[r²SCAN+rVV10] C14H15N3O5S2 (P1): electron density-of-states effective mass = 6.6 m_0, effective conduction band density of states (300 K) = 4.3e+20 cm^-3, spacing of the two lowest CBs = 0.15 eV, hole eff. mass = 26 m_0, valence band DOS mass = 14 m_0, valence-band effective DOS at room temperature = 1.3e+21 cm^-3
[r²SCAN+rVV10] Ga2LiRbBr8 (R-3, #148): electron density-of-states effective mass = 0.51 m_0, effective conduction band density of states (300 K) = 9.1e+18 cm^-3, spacing of the two lowest CBs = 0.37 eV, hole eff. mass = 5.7 m_0, valence band DOS mass = 13 m_0, valence-band effective DOS at room temperature = 1.2e+21 cm^-3
[r²SCAN+rVV10] SnSrCs2Cl6 (Fm-3m, #225): electron density-of-states effective mass = 1.8 m_0, effective conduction band density of states (300 K) = 5.9e+19 cm^-3, spacing of the two lowest CBs = 0.33 eV, hole eff. mass = 0.97 m_0, valence band DOS mass = 2.3 m_0, valence-band effective DOS at room temperature = 8.6e+19 cm^-3
[r²SCAN+U] NiMnO3H (Cmc2_1, #36): electron density-of-states effective mass = 2.3 m_0, effective conduction band density of states (300 K) = 9e+19 cm^-3, ΔE to next CB (same spin) = 0.03 eV, hole eff. mass = 2.7 m_0, valence band DOS mass = 6.3 m_0, valence-band effective DOS at room temperature = 4e+20 cm^-3
[r²SCAN+rVV10] ZnBr2·2H2O (Immm): electron density-of-states effective mass = 0.37 m_0, effective conduction band density of states (300 K) = 5.7e+18 cm^-3, spacing of the two lowest CBs = 0.71 eV, hole eff. mass = 3.6 m_0, valence band DOS mass = 6.5 m_0, valence-band effective DOS at room temperature = 4.1e+20 cm^-3
[r2SCAN] LaBS3 (Pna2_1, #33): electron density-of-states effective mass = 7.5 m_0, effective conduction band density of states (300 K) = 5.1e+20 cm^-3, spacing of the two lowest CBs = 0.00 eV, hole eff. mass = 3.4 m_0, valence band DOS mass = 5.5 m_0, valence-band effective DOS at room temperature = 3.2e+20 cm^-3
[r²SCAN+rVV10] Hg2Cs3Br5Cl2 (I4/mmm, #139): electron density-of-states effective mass = 0.47 m_0, effective conduction band density of states (300 K) = 8.1e+18 cm^-3, spacing of the two lowest CBs = 1.66 eV, hole eff. mass = 0.54 m_0, valence band DOS mass = 1.5 m_0, valence-band effective DOS at room temperature = 4.7e+19 cm^-3
[r2SCAN] CuMg4O5 (C2/m): electron density-of-states effective mass = 12 m_0, effective conduction band density of states (300 K) = 1.1e+21 cm^-3, ΔE to next CB (same spin) = 0.00 eV, hole eff. mass = 7.1 m_0, valence band DOS mass = 9.7 m_0, valence-band effective DOS at room temperature = 7.6e+20 cm^-3
[r²SCAN+U] TiPaCr2O8 (I-4m2, #119): electron density-of-states effective mass = 1.2 m_0, effective conduction band density of states (300 K) = 3.2e+19 cm^-3, ΔE to next CB (same spin) = 0.18 eV, energy separation to the opposite-spin conduction band minimum = 0.42 eV, hole eff. mass = 3.7 m_0, valence band DOS mass = 2.5 m_0
[r2SCAN] Ti2CoRhBi2 (Pm): electron density-of-states effective mass = 2.5 m_0, effective conduction band density of states (300 K) = 9.9e+19 cm^-3, spacing of the two lowest CBs = 0.10 eV, hole eff. mass = 1.2 m_0, valence band DOS mass = 1.7 m_0, valence-band effective DOS at room temperature = 5.4e+19 cm^-3
[r²SCAN+rVV10] MgSbO2Br (P2_1/m, #11): electron density-of-states effective mass = 2.7 m_0, effective conduction band density of states (300 K) = 1.1e+20 cm^-3, spacing of the two lowest CBs = 0.30 eV, hole eff. mass = 0.87 m_0, valence band DOS mass = 1.2 m_0, valence-band effective DOS at room temperature = 3.2e+19 cm^-3
[r2SCAN] RbPtS2O8 (P-1, #2): electron density-of-states effective mass = 12 m_0, effective conduction band density of states (300 K) = 1.1e+21 cm^-3, ΔE to next CB (same spin) = 2.86 eV, hole eff. mass = 5.0 m_0, valence band DOS mass = 6.5 m_0, valence-band effective DOS at room temperature = 4.1e+20 cm^-3
[r2SCAN] Li2PbGeSe4 (I-42m): electron density-of-states effective mass = 2.2 m_0, effective conduction band density of states (300 K) = 8.3e+19 cm^-3, spacing of the two lowest CBs = 0.14 eV, hole eff. mass = 0.69 m_0, valence band DOS mass = 0.72 m_0, valence-band effective DOS at room temperature = 1.5e+19 cm^-3
[r²SCAN+U] Mn3CaCs4F12 (Im-3m, #229): electron density-of-states effective mass = 0.48 m_0, effective conduction band density of states (300 K) = 8.3e+18 cm^-3, ΔE to next CB (same spin) = 0.64 eV, hole eff. mass = 8.1 m_0, valence band DOS mass = 13 m_0, valence-band effective DOS at room temperature = 1.2e+21 cm^-3
[r2SCAN] Zn3Al2Cr12Se24 (I-4m2): electron density-of-states effective mass = 0.27 m_0, effective conduction band density of states (300 K) = 3.5e+18 cm^-3, ΔE to next CB (same spin) = 0.05 eV, energy separation to the opposite-spin conduction band minimum = 0.10 eV, hole eff. mass = 6.5 m_0, valence band DOS mass = 5.9 m_0
[r²SCAN+rVV10] Rb2HgPuCl6 (P-1): electron density-of-states effective mass = 7.5 m_0, effective conduction band density of states (300 K) = 5.1e+20 cm^-3, ΔE to next CB (same spin) = 0.23 eV, energy separation to the opposite-spin conduction band minimum = 1.14 eV, hole eff. mass = 2.4 m_0, valence band DOS mass = 1.6 m_0